DFT results

Within N12-SX, SiSe2 [P-3m1] is found to have a theoretical direct gap Eg,dir of 1.973 eV.
Within MN15, BiAgS₂ [R3m, no. 160] (remark: doubtful: it relaxed to a cell whose proportions differ from the given one's by over 8%) is found to have a theoretical direct gap Eg,dir of 3.984 eV.
When unstrained Sc2Se3 (Fddd) is measured, the band gap is 2.13 eV. Sc₂Se₃ [Fddd, no. 70] (+3% uniaxial strain along [001], other dimensions held) was studied in HSE12s, where its theoretical direct gap Eg,dir equals 1.600 eV.
CuTlSe [P6₃/mmc, no. 194] (on the lattice of KCuSe) was studied in TASK, where its theoretical direct gap Eg,dir equals 0.799 eV.
C₂Br₃N [P2₁/c, no. 14] (at 1.5 GPa) was studied in HSE06+D3(BJ), where its theoretical direct gap Eg,dir equals 4.508 eV.
Within HSE, In3AlP3As [Pm] is found to have a theoretical direct gap Eg,dir of 1.432 eV.
Within RS-DDH, CdZnSr₄Si₄O₂S₁₂ [P4̄, no. 81] (+1% uniaxial strain along [100]) is found to have a theoretical direct gap Eg,dir of 5.148 eV.
AlRbP [C2/m, no. 12] (-0.8% uniaxial strain along [010]) was studied in optB88-vdW, where its theoretical direct gap Eg,dir equals 1.285 eV.
Pb₃MgS₂Se₂ [R3̄m, no. 166] was studied in GGA-PBEsol (remark: doubtful: the gap is so narrow that the bands may be crossed or inverted), where its theoretical direct gap Eg,dir equals 0.475 eV.
GaZnAgS₃ [Cm, no. 8] was studied in GGA-PBEsol, where its theoretical direct gap Eg,dir equals 0.764 eV.
Cs₂SiF₆ [Fm3̄m, no. 225] was studied in GW (G0W0 from HSE06), where its theoretical direct gap Eg,dir equals 11.63 eV.
Ti₂Al₂O₇ [C2/c, no. 15] (+2.25% uniaxial strain along [001], other dimensions held) was studied in HSE12, where its theoretical direct gap Eg,dir equals 5.894 eV.
Ge2SiN4 [I-42d] (-1% uniaxial strain along [001]) was studied in HSE, where its theoretical direct gap Eg,dir equals 4.446 eV, its median optical transition energy equals 10.77 eV, its strain energy per atom equals 0.755 meV per atom and its uniaxial tensile stress (negative in compression) equals -2.162 GPa.
C₁₀H₁₂N₄O₅Te [P1, no. 1] was studied in HISS, where its theoretical direct gap Eg,dir equals 4.213 eV.
Within HSEsol, YHO₂ [P2₁/m, no. 11] is found to have a theoretical direct gap Eg,dir of 5.742 eV.
ZnRb₂Cl₂Br₂ [I4/mmm, no. 139] was studied in optPBE-vdW, where its theoretical direct gap Eg,dir equals 2.707 eV.
Within GW (G0W0 from HSE06), SrGa2P2 [P63/mmc] is found to have a theoretical direct gap Eg,dir of 1.455 eV.
Within CAM-B3LYP, La₂SSe₂ [C2/m, no. 12] is found to have a theoretical direct gap Eg,dir of 5.561 eV.
Within HSE, HgAg₄Ge₂O₇ [Cc, no. 9] is found to have a theoretical direct gap Eg,dir of 1.135 eV.
Within HSE, Nb₂PbO₆ [Pmma, no. 51] is found to have a theoretical direct gap Eg,dir of 3.653 eV.
SnPb₃Se₄ [C2/m, no. 12] (at 3 GPa) was studied in HSE, where its theoretical direct gap Eg,dir equals 0.255 eV.
SbGaO₃ [Pm3̄m, no. 221] was studied in r²SCAN, where its theoretical direct gap Eg,dir equals 1.465 eV.
orthorhombic perovskite ScYO₃ was studied in GW (G0W0 from r2SCAN), where its theoretical direct gap Eg,dir equals 6.863 eV and its median optical transition energy equals 10.86 eV.
Measurements on unstrained GaAgO2 (β, cristobalite structure, Pna21) find a band gap of 2.18 eV. Within GGA-PBEsol, α-GaAgO₂ [R3̄m, no. 166] (+2.25% biaxial strain in the (0001) plane, other dimensions held) is found to have a theoretical direct gap Eg,dir of 1.728 eV.
PtZrHfS₆ [Cm, no. 8] was studied in rVV10, where its theoretical direct gap Eg,dir equals 1.143 eV.
Within GGA-PBEsol, AlIn₃SbP₂As [Ima2, no. 46] (+2% biaxial strain in the (001) plane) (remark: doubtful: the gap is so narrow that the bands may be crossed or inverted) is found to have a theoretical direct gap Eg,dir of 0.121 eV.
Within r2SCAN+rVV10, SnPdSe₄ [C2/m, no. 12] (started as P-1) (remark: doubtful: the gap is so narrow that the bands may be crossed or inverted) is found to have a theoretical direct gap Eg,dir of 0.652 eV.
ordered Si₀.₅Sn₀.₅ [I4̄, no. 82] was studied in PBE0, where its theoretical direct gap Eg,dir equals 1.995 eV.
Within LAK, Mg₃P₂O₈ [Cmce, no. 64] (+2% biaxial strain in the (001) plane) is found to have a theoretical direct gap Eg,dir of 6.239 eV.
Ga₃Ba₃Si₂SbO₁₄ [P321, no. 150] was studied in GGA-PBEsol, where its theoretical direct gap Eg,dir equals 3.632 eV.
Within HSE, SnPb₂O₄ [I4/mmm, no. 139] (at 12 GPa) is found to have a theoretical direct gap Eg,dir of 3.013 eV.
Within GGA-PBEsol, TaNa₂CsSe₃O [Cm, no. 8] (at 3 GPa) is found to have a theoretical direct gap Eg,dir of 2.660 eV.